{"compound": "La2NiZn", "space_group": "Amm2, no. 38", "method": "r2SCAN", "theoretical density [g/cm^3]": 6.525, "average nearest-neighbor distance [Å]": 2.786, "a-axis lattice constant [Å]": 4.560, "b [Å]": 3.926, "c-axis lattice parameter [Å]": 11.42, "average distance from the La site to its 7 nearest neighbors [Å]": 3.136}
{"compound": "antiperovskite Sr3SnO", "space_group": "Pm-3m, no. 221", "method": "r²SCAN0", "computed VBM–CBM gap [eV]": 0.87}
{"compound": "MnCu", "space_group": "P4/mmm, no. 123", "method": "HSE06", "magnetic moment per atom [μ_B/atom]": 0.00}
{"compound": "Rh2ZnIn", "space_group": "P4/mmm, no. 123", "system": "-1% biaxial strain in the (110) plane", "method": "HISS", "N(E) within ~0.2 eV of EF [states/eV per atom]": 0.235, "average Fermi velocity [10⁵ m/s]": 8.535, "strain-induced change in total energy [meV per atom]": 3.384, "direction-averaged in-plane stress σip (positive for tension) [GPa]": -3.809}
{"compound": "Sr2ScTaO6", "space_group": "P4/mmm, no. 123", "method": "HSE06+BSE", "BSE refractive index at 589 nm": 2.226}
{"compound": "HfRh2Pt", "space_group": "P4/mmm, no. 123", "method": "HSE06", "lowest q = 0 optical phonon frequency ν_opt (minus sign if imaginary) [cm^-1]": 125.5}
{"compound": "Na2BaSrSb2", "space_group": "P-4m2, no. 115", "method": "r2SCAN", "directionally averaged hole effective mass (harmonic mean) [m_0]": 1.112}
{"compound": "KHf2N3", "space_group": "P-3m1, no. 164", "method": "mBEEF", "directionally averaged hole effective mass (harmonic mean) [m_0]": 0.465}
{"compound": "Ga4AlP3As2", "space_group": "R3m, no. 160", "system": "-3% biaxial strain in the (10-10) plane", "method": "LDA", "computed minimum direct energy gap [eV]": 0.946}
{"compound": "BaIn2Sb", "space_group": "P4mm, no. 99", "method": "SCAN+rVV10", "enthalpy of formation [eV/atom]": -0.62}
{"compound": "C3IN", "space_group": "P21/m, no. 11", "system": "at 3 GPa", "method": "LDA+SOC", "V/N [Å3/atom]": 16.1}
{"compound": "LaAlSe2", "space_group": "Pmn21", "method": "HISS", "polycrystalline transverse sound velocity [km/s]": 2.713, "ΘD (elastic) [K]": 307.6}
{"compound": "stannite Cu2ZnGeS4", "space_group": "I-42m", "method": "PET-MAD-S 1.6 (machine-learned potential)", "V/N [Å3/atom]": 18.6}
{"compound": "Hf2MoIn", "space_group": "P4/mmm, no. 123", "method": "PET-OMat-S (machine-learned potential)", "remark": "without LO-TO splitting", "highest phonon wavenumber at q = 0 (without LO–TO splitting) [cm^-1]": 188}
{"compound": "Sc2Au2SnGe", "space_group": "P-4m2, no. 115", "method": "PBEsol", "remark": "doubtful", "average κL at 300 K [W/mK]": 10.33, "average lattice thermal conductivity of the isotopically pure crystal at 300 K [W/mK]": 10.39}
{"compound": "Nb3Sc2Zn", "space_group": "P4/mmm, no. 123", "method": "HSE06", "N(E) within ~0.2 eV of EF [states/eV per atom]": 0.774}
{"compound": "Cs2H2SeS", "space_group": "Pm, no. 6", "method": "HISS+SOC", "computed VBM–CBM gap [eV]": 4.20}
{"compound": "AlZr3Ti2", "space_group": "P4/mmm", "method": "EAM (force field)", "incompressibility [GPa]": 91}
{"compound": "TaAl", "space_group": "P-6m2, no. 187", "method": "LDA", "enthalpy of formation [eV/atom]": -0.17, "observed": "TaAl (phase not stated): formation enthalpy = -19.2 kcal/mol (298 K)"}
{"compound": "BaMg4Ge3", "space_group": "P4/mmm", "method": "r2SCAN", "V/N [Å3/atom]": 23.3}
{"compound": "LaPdGaAl", "space_group": "R3m, no. 160", "method": "PET-OMAD-S (machine-learned potential)", "incompressibility [GPa]": 82}
{"compound": "SnGe2SiO8", "space_group": "Immm, no. 71", "method": "HSE06", "enthalpy of formation [eV/atom]": -1.88}
{"compound": "Rb2MgGeTe4", "space_group": "I-42m, no. 121", "system": "-1.6% biaxial strain in the (100) plane", "method": "PBEsol", "remark": "doubtful", "⟨ε∞⟩": 7.268, "long-wavelength index of refraction (isotropic average)": 2.696}
{"compound": "CdZnSe2", "space_group": "R3m, no. 160", "system": "+2% biaxial strain in the (0001) plane", "method": "r2SCAN", "strain-induced change in total energy [meV per atom]": 5.811, "direction-averaged in-plane stress σip (positive for tension) [GPa]": 1.875}